Pt$_2$Al$_3$ in P$\bar{3}$m1, #164, anti-site disordering, long-range order parameter 0.00, where 1 is ordered and 0 random by DFT (PBEsol) (remark: the lattice partly rebuilt itself on relaxing; a cell changed shape, which a film might not allow; not fully relaxed) -> typical Pt–Pt nearest-neighbor distance 2.80 Å, typical distance d(Pt–Al) to the closest Al atom 2.47 Å, typical Al–Al nearest-neighbor distance 2.72 Å